[r2SCAN+rVV10] AgBaAsSe₃ [C2/m]: electron effective mass m* = 0.53 m_e